DFT results

InP (indium phosphide) (F-43m), in tension along [221], other stresses relaxed by r²SCAN -> shortest In-P distance (among the unstrained crystal's neighbours, at the highest stress) 2.55 Å, longest In-P distance (among the unstrained crystal's neighbours, at the highest stress) 2.90 Å